Simulation summary

the gas-phase ion-pair formation e⁻ + Mo(CO)3(CNMe) → Mo(CO)2(CNMe)⁻ + CO⁺ + e⁻ (CNMe: methyl isocyanide) was studied in B2GP-PLYP-D3(BJ)//ωB97X-D3(BJ) (remark: not checked against measurements), where its E_th (thermochemical, 0 K) equals 14.87 eV.

the reaction SiF(CH3)3* → SiF(CH3)2* + CH3* on Mo(110) was studied in harmonic transition-state theory on RPBE//rev-vdW-DF2 (remark: a lower path, on which other bonds change too, may exist; the reactant is unbound in this method, so this means little), where its log10(k_1/s⁻¹), forward step, T = 200 °C equals -5.7, its log10(k_1/s⁻¹), forward step, T = 300 °C equals -2.6 and its log10(k_1/s⁻¹), forward step, T = 400 °C equals -0.4.

Within r²SCAN+SOC + Boltzmann transport with a constant relaxation time, Nb5Pd4P4 (I4/m, No. 87) (cell and coordinates from the r²SCAN meta-GGA) (remark: the same calculation in r2SCAN missed its lab check on Hall coefficients for a constant mean free path) is found to have a low-field Hall coefficient R_0 for H ∥ a at T = 295 K of 0.512 ×10⁻¹⁰ m³/C, an ordinary Hall coefficient R_0 in the low-field limit (T = 295 K, H ∥ c, negative for electrons) of 9.89 ×10⁻¹⁰ m³/C and a low-field ordinary Hall constant at 295 K, averaged over field directions (positive if hole-like) of 3.64 ×10⁻¹⁰ m³/C.

Within harmonic transition-state theory on r²SCAN+rVV10//rev-vdW-DF2, the elementary step SiClI* → SiI* + Cl* on the Si-terminated (011) surface of MnP-type RhSi (axes b < a < c) (remark: the same calculation in rev-vdW-DF2 missed its lab check on barriers) is found to have a log10(k_1/s⁻¹), forward step, T = 200 °C of 8.6, a log10(k_1/s⁻¹), forward step, T = 300 °C of 9.3, a log10(k_1/s⁻¹), forward step, T = 400 °C of 9.8 and a log10 of the reverse reaction rate per site in s⁻¹ at unit coverages and 300 °C of 9.5.

the gas-phase ion-pair formation e⁻ + GaMe(OH)2 → GaMe(OH)⁺ + OH⁻ + e⁻ was studied in r²SCAN-D4//ωB97X-D3(BJ) (remark: not checked against measurements), where its E_th (thermochemical, 0 K) equals 9.53 eV.

Within LAK on r²SCAN geometries, an In atom (bonded to 5 O at 2.03 to 2.21 Å) in a-In–Ga–Zn–O with cation ratio In:Ga:Zn = 4:2:3 (defect-free, melt-quenched sample 5) (remark: such values missed their lab check, which had only other elements; a learned potential made the glass) is found to have a ¹¹⁵In NMR quadrupolar coupling parameter C_Q of -219 MHz.

Within harmonic transition-state theory on rev-vdW-DF2, Si3H8 dissociation into SiH3SiH2 and SiH3 on the Si-terminated (011) surface of PtSi (lattice axes b < a < c) (remark: this method missed its lab check on barriers) is found to have a log10(k_1/s⁻¹), forward step, T = 200 °C of 6.4, a log10(k_1/s⁻¹), forward step, T = 300 °C of 7.5, a log10(k_1/s⁻¹), forward step, T = 400 °C of 8.2, a log10 of the reverse reaction rate per site in s⁻¹ at unit coverages and 300 °C of -5.8 and a log10 of the reactive sticking coefficient at 300 °C of -5.1.

The reaction Ru(tmm)(CO)3 → Ru(tmm)(CO)2* + CO (Ru(tmm)(CO)3 = tricarbonyl(trimethylenemethane)ruthenium) at a full inhibitor layer of bis(dimethylamino)dimethylsilane (bound by SiMe2(NMe2)2 + H* → SiC4H12N* + C2H7N; 1.7 per nm²) on amorphous HfO2 with 6.7 OH/nm² (1.19 nm² of surface per supercell) was studied in r²SCAN+rVV10 (remark: one patch of a glass that a learned potential made), where its Bader net atomic charge of the reacting O at the saddle point equals -1.30 e, its Bader net atomic charge of the reacting Ru at the saddle point equals 0.83 e and its Bader net atomic charge of the reacting C at the saddle point equals 1.17 e.

Within rev-vdW-DF2 on r²SCAN+rVV10 geometries, the reaction Si-O + H2 → Si-H + H-O of one molecule with one Si-O bond in a-HfSiO4 (site selected as typical, Si–O distance 1.61 Å, first shell of 4 O for the attacked Si and 2 Si for the leaving O, Si–O–Si = 136°) (remark: barely checked against measurements; a learned potential made the glass; probably about 0.2 eV too low, to judge by coupled cluster on molecules; the search is unsure in glasses with a metal; the highest of 2 saddles; the attacked bond doesn't fully break; a higher saddle may lie on the way) is found to have a TS energy (relative to the isolated molecule and bare glass) of 2.42 eV and a barrier height from the molecule's lowest-energy configuration adjacent to the bond of 2.43 eV.

Rh(CH2CHCH2)3 + SiH2Cl2 → Rh(CH2CHCH2)2(SiHCl2) + CH3CHCH2 (silylation, gas phase) was studied in PBE0-D3(BJ)//ωB97X-D3(BJ) (remark: not checked against measurements), where its enthalpy barrier at 298 K with respect to the free reactants on the singlet potential energy surface equals 18.9 kJ/mol.

Within transition-state theory on ωB97M-V//r²SCAN+rVV10, HfI4 adsorbed on amorphous Al2O3 with 7.2 OH/nm² (1.11 nm² of surface per supercell) (remark: not checked against measurements; includes a surface proton's move; one patch of a glass that a learned potential made; the slab has a lower form) is found to have an Arrhenius activation energy E_a,des for desorption of the intact molecule, T = 250 °C of 2.66 eV, a log10 of the rate coefficient for molecular desorption in s⁻¹ at 150 °C of -12.9, a log10 of the rate coefficient for molecular desorption in s⁻¹ at 250 °C of -6.8, a log10 of the rate coefficient for molecular desorption in s⁻¹ at 350 °C of -2.7 and a log10 of the rate coefficient for molecular desorption in s⁻¹ at 450 °C of 0.2.

SrPb (Cmcm) (axes c < a < b) was studied in r²SCAN + Boltzmann transport with electron-phonon scattering (remark: this method missed its lab check on Hall coefficients for a constant mean free path; so anisotropic that a polycrystal's value can lie far from the mean), where its low-field Hall coefficient R_0 for H ∥ a at T = 295 K equals -19.3 ×10⁻¹⁰ m³/C, its weak-field ordinary Hall coefficient at 295 K with the magnetic field along the b axis equals 16.0 ×10⁻¹⁰ m³/C, its ordinary Hall coefficient R_0 in the low-field limit (T = 295 K, H ∥ c, negative for electrons) equals -3.40 ×10⁻¹⁰ m³/C, its low-field ordinary Hall constant at 295 K, averaged over field directions (positive if hole-like) equals -2.21 ×10⁻¹⁰ m³/C and its lattice-scattering-limited Hall mobility at 295 K based on averages over directions equals 6.0 cm² V⁻¹ s⁻¹.

Within DD-PBE0, amorphous indium zinc oxide (In:Zn = 1:3 in atomic ratio) with interstitial oxygen (at a site where it rests at charge 0 as a peroxide ion, with O bonded to Zn at 2.12 Å, In at 2.16 Å, and O bonded to Zn at 1.99 Å, Zn at 2.04 Å, Zn at 2.13 Å, Fermi level at the conduction band minimum, against ½O2) (remark: a learned potential made the glass; not checked against measurements, and a related check on crystals missed; a single hole may be bound too weakly; one site in one model) is found to have a formation energy at charge -1 of -0.01 eV.

wurtzite-structure AlN with 16.7% of its cation sites occupied by Y (zero stress, one Al40Y8N48 special quasirandom structure (SQS), single-domain) was studied in LDA (remark: not checked against measurements), where its piezoelectric coefficient e33 equals 1.98 C m⁻², its piezoelectric coefficient e31 equals -0.81 C m⁻², its piezoelectric coefficient e15 equals -0.43 C m⁻² and its effective thin-film piezoelectric coefficient e31,f equals -1.69 C m⁻².

Within HSE06, a pair made of the F interstitial and a substitutional N impurity at the O site in bixbyite indium oxide (Ia-3, No. 206) (charge -1, spin 1/2, about C1 symmetry, nucleus: In with 5 O at 2.11 to 2.24 Å and 1 N at 2.19 Å, 2.19 Å from the atom with the most spin) (remark: a lower, rearranged state exists) is found to have a NQCC of ¹¹⁵In of 208 MHz, an EFG asymmetry parameter η of 0.21, a net unpaired spin inside the atomic Voronoi polyhedron of -0.003 electrons, a s-projected spin magnetization within the atom's PAW sphere of -0.006 electrons, a N_p↑ − N_p↓ in the atom's PAW sphere of -0.005 electrons and a N_d↑ − N_d↓ in the atom's PAW sphere of 0.002 electrons.

the fragmentation of the adsorbed aluminum amidinate Al(Me-amd)(C2H5) into Al(Me-amd)* + C2H5* on CoAl(110) terminated by a layer of aluminum and cobalt atoms (Me-amd: N,N'-dimethylacetamidinate) was studied in rev-vdW-DF2 (remark: this method puts whole depositions too far uphill), where its surface reaction energy ΔE, each adsorbate in its own cell equals -0.19 eV.